First-principles data

Calculations on Cl3 K2 Na1 in P-3m1, no. 164 (-1.5% biaxial strain in the (0001) plane) with GGA-PBEsol yield a theoretical bandgap energy of 5.04 eV.

With LAK, we obtain for Ge2 O6 Sn1 in C222, no. 21 a theoretical bandgap energy of 3.27 eV.